First-principles data

Q: What does DFT-PBEsol give for ZnCdSe4 in P21/c (remark: doubtful)?
A: The static relative permittivity is 22.4.

Task: estimate the DFT-HSE06 result for a neutral Si interstitial in BaCu2Si in Pmmn (32-atom cell).
Answer: N(E) within ~0.4 eV of E_F 0.315 states/eV per atom

Q: What does DFT-PBEsol give for the (100) surface of tetragonal PdZn3 in I4/mmm (5.7 Å film)?
A: The mean nearest-neighbour distance is 2.624 Å, the film thickness (nucleus to nucleus) is 4.056 Å and the smallest interatomic separation is 2.550 Å.

Q: What does DFT-PBEsol give for C substituting for N (site 2 of 8) in Hf2ZrTi5N8 in R3m (12.5% C)?
A: The N(E) within ~0.4 eV of E_F is 0.358 states/eV per atom.

Task: estimate the DFT-HSE06 result for an antimony substitutional on selenium in plumboselite (Pb3SeO5) in Cmc21 (1 in 4) (remark: doubtful: it includes the strain energy of another functional's geometry).
Answer: ΔE_sub 0.53 eV

Q: What does DFT-PBEsol give for the (010) surface of monoclinic Al5NAs4 in Cm (3.8 Å film)?
A: The EA is 3.62 eV.

Task: estimate the DFT-PBEsol result for monoclinic Na5Cl4Br in C2/m.
Answer: θ_D^el 283.5 K

Q: What does rVV10 give for the (100) surface of tetragonal UCuPO in P4/nmm (5.6 Å film)?
A: The magnetic moment is 0.51 μ_B/atom.